Simulation summary

formula & space group & system & method & result \\
\hline
PtCu$_3$ & #194 & gallium atom occupying a platinum lattice site (GaPt), 16.7% Ga doping & r²SCAN & density of states N(E) averaged over approximately E$_F$ ± 0.4 eV 0.300 states/eV per atom \\
Ca2Y2Au3 & R-3m & neutral Ca vacancy, 28-atom cell & PBEsol & density of states N(E) averaged over approximately E$_F$ ± 0.4 eV 0.764 states/eV per atom \\
Ca$_2$IrNi$_4$Sb$_3$ & #21 & iron atom occupying a nickel lattice site (FeNi) (site 3 of 3), 1/12 substitution & vdW-DF-cx & density of states N(E) averaged over approximately E$_F$ ± 0.4 eV 0.819 states/eV per atom; spin polarization near the Fermi level 1.24 %; net spin magnetisation per cell 2.604 Bohr magnetons; largest atomic spin magnetic moment 1.989 Bohr magnetons \\
Nb$_3$WMo$_4$ & #123 & - & revTPSS & density of states N(E) averaged over approximately E$_F$ ± 0.4 eV 0.580 states/eV per atom \\
CePdP & #194 & boron atom occupying a phosphorus lattice site (BP), 1/8 substitution & HSE12s & density of states N(E) averaged over approximately E$_F$ ± 0.4 eV 0.197 states/eV per atom; spin polarization near the Fermi level 15.11 %; net spin magnetisation per cell 7.012 Bohr magnetons; largest atomic spin magnetic moment 0.980 Bohr magnetons \\
BaMg$_2$InGa & #107 & neutral magnesium vacancy (VMg), calculated in a cell of 25 atoms & MS-PBEl & density of states N(E) averaged over approximately E$_F$ ± 0.4 eV 0.581 states/eV per atom \\
PtPd3Al3Ge & R3 & In substituting for Pd, 1 in 12 & r²SCAN+SOC & density of states N(E) averaged over approximately E$_F$ ± 0.4 eV 0.293 states/eV per atom \\
IrRhZnAl & #215 & - & r²SCAN & density of states N(E) averaged over approximately E$_F$ ± 0.4 eV 0.274 states/eV per atom; Hill-averaged shear modulus G$_H$ 117.0 GPa; Young's modulus E in the Hill approximation 299.0 GPa; C$_{11}$ 357.5 GPa; C$_{12}$ 157.4 GPa; C$_{44}$ 129.9 GPa \\
Y$_8$Sb$_3$PTe$_4$ & #166 & neutral antisite antimony on the yttrium sublattice (SbY) (next to 3 Sb and 3 Te), calculated in a cell of 32 atoms & r²SCAN & density of states N(E) averaged over approximately E$_F$ ± 0.4 eV 0.393 states/eV per atom \\
Mn$_3$Ge & #139 & neutral germanium vacancy (VGe), calculated in a cell of 32 atoms & BLYP & density of states N(E) averaged over approximately E$_F$ ± 0.4 eV 0.868 states/eV per atom; spin polarization near the Fermi level -38.22 %; net spin magnetisation per cell 10.13 Bohr magnetons; largest atomic spin magnetic moment 2.634 Bohr magnetons \\
Hf3ZrSe6Te2 & P2/m & - & rev-vdW-DF2 & density of states N(E) averaged over approximately E$_F$ ± 0.4 eV 0.170 states/eV per atom \\
Y$_2$TaPt$_9$ & #123 & neutral antisite tantalum on the platinum sublattice (TaPt) (site 4 of 4), calculated in a cell of 24 atoms & HSE06 & density of states N(E) averaged over approximately E$_F$ ± 0.4 eV 0.300 states/eV per atom \\
CoCuAl & F-43m & Zn substituting for Cu, 1 in 8 & PBEsol & density of states N(E) averaged over approximately E$_F$ ± 0.4 eV 1.027 states/eV per atom; spin polarization near the Fermi level -5.51 % \\
YZrBi & #139 & tin atom occupying a bismuth lattice site (SnBi), 1/10 substitution & LDA & density of states N(E) averaged over approximately E$_F$ ± 0.4 eV 0.992 states/eV per atom \\
CeNiB$_4$ & #139 & neutral boron vacancy (VB) (4-fold site), calculated in a cell of 24 atoms & WC & density of states N(E) averaged over approximately E$_F$ ± 0.4 eV 0.971 states/eV per atom \\
ordered Cd$_{0.875}$Zn$_{0.125}$O & #123 & indium atom occupying a cadmium lattice site (InCd) (site 3 of 4), 1/14 substitution & r²SCAN & density of states N(E) averaged over approximately E$_F$ ± 0.4 eV 0.038 states/eV per atom \\